DFT results

1. RuCo₂Ni₃Al₆ [Pmm2, no. 25]: PBEsol+SOC net magnetic moment μ 0.06 μ_B/atom
2. Sc5GeSe5 [C2/m], (100) surface, 11.4 Å film: PBEsol DOS near E_F (about ±0.2 eV) 0.298 states/eV per atom
3. CsVN2 [Fd-3m]: PBEsol calculated largest eigenvalue gap in the neighborhood of the Fermi level 0.571 eV, calculated energy of the lowest unoccupied state relative to the highest occupied state 0.571 eV
4. NbNi₈ [I4/mmm, no. 139]: BEEF-vdW (remark: doubtful: it includes the strain energy of another functional's geometry) E_form -0.11 eV atom⁻¹
5. TaMo₃Se₈ [P6̄m2, no. 187]: r2SCAN+D3(BJ) unit-cell parameter a 3.342 Å, cell parameter along the c axis 25.90 Å
6. YMnAu₄ [P4/mmm, no. 123]: PBEsol volume 18.2 Å^3/atom
7. NbMo₂Al₈, (100) film, about 14 Å thick (on the ordered crystal's own axes), with Co for the outermost Al: HISS (remark: doubtful) workfunction 4.63 eV
8. TiTa₂NbC₄ [I4̄m2, no. 119], (1 0 0) surface, 8.8 Å film: r2SCAN+SOC workfunction 3.53 eV
9. La4RuAu [C2/c]: HSE06 (remark: doubtful: it includes the strain energy of another functional's geometry) E_form -0.46 eV atom⁻¹
10. BaNi₄O₈ [R3̄m, no. 166], Ni-site Bi (Bi_Ni) (site 1 of 2), 25% Bi: PBEsol+SOC DOS near E_F (about ±0.4 eV) 0.240 states/eV per atom, total spin magnetic moment of the cell 2.997 Bohr magnetons, largest local magnetic moment (spin contribution) 0.697 Bohr magnetons, largest magnitude of the atomic orbital moment μ_L 0.060 Bohr magnetons
11. Ru4FeAl5 [P4/mmm], (110) surface, 6.3 Å film: HSE06 net magnetic moment μ 0.33 μ_B/atom
12. Hf₄ON₄ [I4/m, no. 87]: r²SCAN volume 12.2 Å^3/atom
13. NaPb2O6I [P21/c]: HSE06 unit-cell parameter a 6.073 Å, unit-cell parameter b 5.690 Å, cell parameter along the c axis 10.19 Å
14. Ti₃Nb₂Ru₅ [P4/mmm, no. 123], (1 1 0) surface, 4.3 Å film: PBEsol (remark: doubtful) DOS near E_F (about ±0.2 eV) 0.679 states/eV per atom
15. MgLaNi₂As₂ [P3̄m1, no. 164], (112̄0) surface, 8.2 Å film: HSE06 DOS near E_F (about ±0.2 eV) 0.367 states/eV per atom
16. MgCu₂GeTe₄ [I4̄2m, no. 121], Cu-site Hg (Hg_Cu), 1 in 10: HSE06 (remark: doubtful: it includes the strain energy of another functional's geometry) substitution energy 0.82 eV